First-principles data

- lead titanium oxide (PbTiO3) (space group P4mm): DFT-PBEsol lowest optical phonon at the zone centre (negative if imaginary) 91.67 cm⁻¹
- Al2AsSb (space group P-4m2): DFT-PBEsol lowest optical phonon at the zone centre (negative if imaginary) 74.26 cm⁻¹